First-principles data

According to GW (G0W0@r2SCAN), orthorhombic CsAg2F3 (Immm) has a calculated bandgap energy of 2.82 eV.
At the DFT-PBEsol level, rhombohedral LaCu2Si (R-3m) shows an electronic DOS in a window of about ±0.2 eV centered on the Fermi energy of 0.586 states/eV per atom, a mean Fermi speed of 4.703 10⁵ m/s, a Voigt–Reuss–Hill shear modulus of 45.99 GPa, a Hill-averaged Young's modulus of 119.1 GPa, a c11 of 193.1 GPa and a c12 of 68.80 GPa.